Computed values

1. aqueous [GeF3(OH)2]⁻, trigonal bipyramidal, singlet: ωB97M-V/SMD//B3LYP-D4 with no outer waters min. Ge-F Wiberg bond order (WBO) 0.49, largest WBI among the Ge–F bonds 0.58, WBO(Ge–OH) 0.74